Simulation summary

According to DFT-r2SCAN, the v(Ba)⁰ defect in hexagonal BaMnCO3F2 [P63/m, #176] (periodic cell with 48 atoms) has a total spin magnetic moment of the cell of 28 μ_B.

At the DFT (LDA) level, monoclinic MnAu6Ag2 [C2/m, #12] shows a density of states within about 0.2 eV of the Fermi energy of 0.307 states/eV per atom, a spin polarization around the Fermi energy of -10.65 % and a largest single-site spin moment (m_max) of 4.127 μ_B.

At the MACE-MPA-0 (machine-learned potential) level, the Mo(Nb)⁰ defect (next to 6 Se) in orthorhombic NbMoSSe3 [Pmm2, #25] (24 atoms per supercell, pure elements as reference) (remark: doubtful: it includes the strain energy of another functional's geometry) shows a formation energy of 0.52 eV.

According to DFT-PBEsol, rhombohedral Au3Al2 [R-3m, #166] has a min. optical phonon freq. at Γ (imag. as negative) of 49.40 cm⁻¹.

According to DFT-r2SCAN, the Hf(La) defect in hexagonal LaAg2Al3 [P6/mmm, #191] (site fraction 1/9) has a density of states within about 0.4 eV of the Fermi energy of 0.288 states/eV per atom.

According to MACE-MPA-0 (machine-learned potential), orthorhombic BaMnN3(100) surface [Cmcm, #63] (film 8.3 angstroms in thickness) has a surface formation energy of 0.80 J m-2.

At the PET-MAD-S 1.6 (machine-learned potential) level, monoclinic Ta2WGe3Si3 [C2, #5] shows a V/N of 14.7 Å³ per atom.

At the PBE0 level, orthorhombic KIn2F7 [Cmmm, #65] shows a calculated E_gap of 6.84 eV.

At the r²SCAN+rVV10 level, Pd substituting for Ir in LiSr3IrO6 [R-3c] (1 in 4) shows a density of states within about 0.4 eV of the Fermi energy of 0.227 states/eV per atom, a spin polarization around the Fermi energy of -96.66 %, a total spin magnetic moment of the cell of 7 μ_B and a largest single-site spin moment (m_max) of 1.121 μ_B.

According to DFT-r2SCAN, the Cu(Ge)⁰ defect (site 2 of 3) in tetragonal Ca2Cu3ZnGe4 [P-4m2, #115] (periodic cell with 30 atoms) has a density of states within about 0.4 eV of the Fermi energy of 0.316 states/eV per atom.

According to DFT-r2SCAN, orthorhombic TaV2Ge6(001) surface [C222, #21] (film 19.8 angstroms in thickness) has a density of states within about 0.2 eV of the Fermi energy of 0.475 states/eV per atom, a spin polarization around the Fermi energy of 14.85 % and a largest single-site spin moment (m_max) of 2.047 μ_B.

At the DFT-PBEsol level, tetragonal IrRhCo2 [I-4m2, #119] shows an enthalpy of formation of 0.04 eV per atom.